* reaction Ru(acac)3* → Ru(CH3C(O)CHC(CH2)O)(acac)2* + H* on Al/Ru-terminated RuAl(110), acac: acetylacetonate: r2SCAN+rVV10//rev-vdW-DF2 (remark: the same calculation in rev-vdW-DF2 missed its lab check; the barrier may be far too high, as the path may not begin at the reactant's lowest pose; the slab's lower magnetic state isn't used) activation barrier from the adsorbed reactant 0.26 eV, energy of the transition state relative to the gas-phase reactant -4.14 eV
* hexagonal C in #194, graphitic structure, in shear on (10-10) along [-12-10], other stresses relaxed: optB88-vdW (remark: not checked against measurements; in r2SCAN+rVV10 an instability sets in before the peak) engineering shear strain at the peak stress 31.5 %